DFT results

When HfSnO4 (hafnium tin oxide) (space group Pmmn) is calculated with SCAN (remark: doubtful: it includes the strain energy of another functional's geometry), the formation energy per atom is -2.79 eV per atom.

We ran PBE+U on RbK2V3O8 (rubidium potassium vanadium oxide) (space group P-3m1) and found that its formation energy per atom is -2.44 eV per atom.

We ran MACE-MPA-0 (machine-learned potential) on AgSbOS (space group P3m1) and found that its formation energy per atom is -0.30 eV per atom.

We ran PET-OMAD-S (machine-learned potential) on ordered CdSe0.5Te0.5 (space group C2) and found that its formation energy per atom is -0.46 eV per atom.

We ran GGA-PBE on PdFe2Co intermetallic (space group P3m1) (remark: doubtful: it includes the strain energy of another functional's geometry) and found that its formation energy per atom is 0.12 eV per atom.

We ran PET-OMat-S (machine-learned potential) on Hf2CoCuSn2 intermetallic (space group P3m1) and found that its formation energy per atom is -0.36 eV per atom.

We ran LAK on PtPdGeSi (space group Pmc21) (remark: doubtful: it includes the strain energy of another functional's geometry) and found that its formation energy per atom is -0.38 eV per atom.

When Gd2Pt6Al3 intermetallic (space group R-3c) is calculated with PBE+U, the formation energy per atom is -1.03 eV per atom.

We ran r²SCAN on Ge3HfTi2O9 (space group P4mm) (remark: doubtful: it includes the strain energy of another functional's geometry) and found that its formation energy per atom is -2.33 eV per atom.

We ran r²SCAN on molybdenum phosphide (space group Pnma) (remark: doubtful: it includes the strain energy of another functional's geometry) and found that its formation energy per atom is -0.59 eV per atom.

We ran MACE-MPA-0 (machine-learned potential) on KNaH2Te2 (space group Pm) and found that its formation energy per atom is -0.48 eV per atom.

When KBaCrO3 (potassium barium chromium oxide) (space group Cmce) is calculated with PBE+U, the formation energy per atom is -2.27 eV per atom.

When W3MoSe4Te4 (space group P3m1) is calculated with PW91 (remark: doubtful: it includes the strain energy of another functional's geometry), the formation energy per atom is -0.33 eV per atom.

When yttrium orthoaluminate (space group I4/mcm) is calculated with TPSS, the formation energy per atom is -3.42 eV per atom. Experimentally, YAlO3 (perovskite, Pnma) has a formation enthalpy of -3.7589 eV/atom (298 K).

When GeSSe (space group P3m1) is calculated with PBE+D3(BJ), the formation energy per atom is -0.24 eV per atom.

When CoPt2Ni intermetallic (space group Pmm2) is calculated with GGA-PBE, the formation energy per atom is -0.06 eV per atom.